Calculated properties

Task: estimate the AM05 result for Bi2SbTe4 in Imma (remark: doubtful: it includes the strain energy of another functional's geometry).
Answer: ΔE_mix vs. Cmmm Bi3Te4 and Cmmm Sb3Te4 -0.867 meV per atom

Task: estimate the AM05 result for BiSb5Te8 in Immm (remark: doubtful: it includes the strain energy of another functional's geometry).
Answer: ΔE_mix vs. Cmmm Bi3Te4 and Cmmm Sb3Te4 -3.749 meV per atom